Computed values

ωB97M-V without VV10//ωB97X-D3(BJ) predicts that gaseous NbF5(NHMe2) (name: (dimethylamine)pentafluoroniobium) (remark: not checked against measurements) has an isotropic static electronic polarizability of 11.4 Å3.

ωB97M-V without VV10//ωB97X-D3(BJ) gives gaseous SeMePh (name: methyl(phenyl)selenium) (remark: not checked against measurements) an isotropic static electronic polarizability of 16.9 Å3.